First-principles data

monoclinic C$_{18}$H$_{12}$Br$_{2}$O$_{2}$ in P2$_{1}$ by r²SCAN+rVV10 => formation energy -0.1 eV/atom
Rb2CeMnO4 in P2/m by HSE06 hybrid DFT => calculated direct gap E$_{g}$^dir 2.91 eV